Pb2IrO4 (No. 139) by LAK (remark: doubtful: it includes the strain energy of another functional's geometry) -> ΔHf -1.08 eV atom⁻¹
Rb3TcO4 (No. 121) by PBEsol -> conduction-band effective mass 1.46 mₑ
sodium titanium disulfide (NaTiS2) (No. 164) by LDA -> D(E) averaged from about 0.2 eV below to about 0.2 eV above EF 0.549 states/eV per atom, average electron speed at the Fermi level 3.448 10⁵ m/s
RhTi7 (No. 225) by PET-OMAD-S (machine-learned potential) -> volume 15.9 Å^3/atom
dicalcium plumbide (Ca2Pb) (No. 62) by HSE06 -> calculated Eg 0.37 eV; vs experiment: band gap 0.46 eV (PbCl2 type)
LaPdGaSi (No. 63) by MACE-MPA-0 (machine-learned potential) -> volume 20.9 Å^3/atom
Rb3K2LiAs2 (No. 166) by PBEsol (remark: doubtful) -> hole effective mass mh* harmonically averaged over directions 1.519 mₑ
C7BrF4N (No. 33), at 1 GPa by rVV10 -> calculated Eg 2.99 eV